{"formula": "anatase hafnium oxide", "xc": "r2SCAN", "remark": "doubtful: it includes the strain energy of another functional's geometry", "total energy with respect to the Pbca structure [meV per atom]": 19.27}
{"formula": "orthorhombic Pb₃S₂Se", "sg": "Cmmm", "xc": "PBE", "remark": "doubtful: the cells may differ in a second way, such as a distortion that only some of them made, so their differences needn't come from the stated change", "average volume per atom [Å3/atom]": 28.1}
{"formula": "tetragonal ScB₅P", "sg": "P4mm", "case": "at the lattice parameters of SmB₅P", "xc": "r2SCAN", "calculated electronic band gap [eV]": 0.00}
{"formula": "tetragonal Sr₂TiTaO₆", "sg": "P4/mmm", "case": "-1.5% strain applied along the [100] axis", "xc": "WC", "calculated electronic band gap [eV]": 0.00}
{"formula": "Pb3Si5Ge8", "sg": "Pmm2", "xc": "r2SCAN", "remark": "doubtful: it includes the strain energy of another functional's geometry", "formation energy from the elements [eV atom⁻¹]": 0.19}
{"formula": "tetragonal SrPbTi₂O₆", "sg": "P4/mmm", "xc": "PBE", "calculated electronic band gap [eV]": 1.56, "expt.": "Pb0.5Sr0.5TiO3 (alloy): optical gap = 3.55 eV (film)"}
{"formula": "trigonal SnPtSe₄", "sg": "P-3m1", "xc": "PBE+D3(BJ)", "average volume per atom [Å3/atom]": 22.5}
{"formula": "orthorhombic Pt₅Al₃", "sg": "Pbam", "case": "(001) biaxial strain, ε = -1.2%", "xc": "PET-OMat-S (machine-learned potential)", "strain energy [meV per atom]": 3.118, "average of the two in-plane principal stresses (tension taken as positive) [GPa]": -2.883}